Calculations on Li3Cr2PuS6 (space group C2/m) with r²SCAN yield a Js of 0.61 T.

Calculations on Ag2MnSe3 (space group C2/c) with r²SCAN yield a Js of 0.30 T and a spin polarisation at the Fermi level of 60 %.